{"compound": "Li₅NBr₂", "space_group": "Immm", "system": "+2.25% shear strain between [010] and [100]", "method": "PET-OMat-S (machine-learned potential)", "elastic strain energy [meV per atom]": 0.581, "τ_shear [GPa]": 0.483}
{"compound": "Ag3AuO2", "space_group": "R-3m", "method": "DFT-r2SCAN", "electron band mass [m_e]": 1.10}